Compound & Space group & System & Method & Lowest zone-center optical phonon frequency (negative if imaginary) [cm⁻¹] \\
\hline
NaNbSe2 & P6_3/mmc, hexagonal & -1.2% (0001) biaxial strain & DFT (PBEsol) & 39.30 \\
HgSO4 & F-43m, cubic & - & DFT (PBE) & -148.9 \\